Computed values

formula, symmetry, functional, result
Mn2Pd5Zn, Pbam, r²SCAN, Zn NQCC (absolute value) 6.40 MHz; highest Zn NQR frequency 1.89 MHz
La3PdSn3Ge2, #189, r²SCAN, Pd NQCC (absolute value) 40.1 MHz; highest Pd NQR frequency 12.0 MHz; tin electric field gradient (Vzz) -12.6 ×10²¹ V/m²; Sn-site field-gradient asymmetry parameter 0.73; germanium electric field gradient (Vzz) -15.0 ×10²¹ V/m²; Ge-site field-gradient asymmetry parameter 0.00
BiIBr4, #15, r2SCAN+rVV10, I NQCC (absolute value) 2853 MHz; highest I NQR frequency 856 MHz
SrCaPb, #62, r²SCAN, Ca NQCC (absolute value) 0.721 MHz; highest Ca NQR frequency 0.152 MHz; lead electric field gradient (Vzz) -5.06 ×10²¹ V/m²; Pb-site field-gradient asymmetry parameter 0.92
BaMgAg2Zn2, P-3m1, r²SCAN, Zn NQCC (absolute value) 12.7 MHz; highest Zn NQR frequency 3.82 MHz
KH2C10O8S4, #2, r²SCAN, H NQCC (absolute value) 0.038 MHz; highest H NQR frequency 0.036 MHz
Pt2ZrAl, #194, r²SCAN, Al NQCC (absolute value) 14.0 MHz; highest Al NQR frequency 4.20 MHz
LiLaSiO4, #14, r²SCAN, La NQCC (absolute value) 37.8 MHz; highest La NQR frequency 8.06 MHz; silicon electric field gradient (Vzz) 1.76 ×10²¹ V/m²; Si-site field-gradient asymmetry parameter 0.47
LaMnCrO6, #163, r2SCAN+U, Mn NQCC (absolute value) 1.81 MHz; highest Mn NQR frequency 0.542 MHz; chromium electric field gradient (Vzz) -9.41 ×10²¹ V/m²; Cr-site field-gradient asymmetry parameter 0.00; Cr NQCC (absolute value) 34.1 MHz; highest Cr NQR frequency 17.1 MHz
KBeGaCl4, #11, r2SCAN+rVV10, Be NQCC (absolute value) 0.083 MHz; highest Be NQR frequency 0.046 MHz; gallium electric field gradient (Vzz) -1.62 ×10²¹ V/m²; Ga-site field-gradient asymmetry parameter 0.79; Ga NQCC (absolute value) 6.70 MHz; highest Ga NQR frequency 3.68 MHz
Sc4PdCuGa2, #166, r²SCAN, Cu NQCC (absolute value) 1.07 MHz; highest Cu NQR frequency 0.534 MHz; gallium electric field gradient (Vzz) 0.05 ×10²¹ V/m²; Ga-site field-gradient asymmetry parameter 0.00; Ga NQCC (absolute value) 0.208 MHz; highest Ga NQR frequency 0.104 MHz
Fe4GaGe3, R3, r²SCAN, Ge NQCC (absolute value) 37.3 MHz; highest Ge NQR frequency 6.21 MHz
SrAu3Ge, #107, r²SCAN, Ge NQCC (absolute value) 4.08 MHz; highest Ge NQR frequency 0.680 MHz
ScZrAg6, #25, r²SCAN, Zr NQCC (absolute value) 12.5 MHz; highest Zr NQR frequency 3.67 MHz
KBeVTe3, P21/m, r2SCAN+rVV10, Be NQCC (absolute value) 0.215 MHz; highest Be NQR frequency 0.108 MHz; vanadium electric field gradient (Vzz) 3.96 ×10²¹ V/m²; V-site field-gradient asymmetry parameter 0.31; V NQCC (absolute value) 4.97 MHz; highest V NQR frequency 1.06 MHz
TiV2Cr, P4/mmm, r²SCAN, V NQCC (absolute value) 0.772 MHz; highest V NQR frequency 0.165 MHz; chromium electric field gradient (Vzz) -0.42 ×10²¹ V/m²; Cr-site field-gradient asymmetry parameter 0.00; Cr NQCC (absolute value) 1.51 MHz; highest Cr NQR frequency 0.757 MHz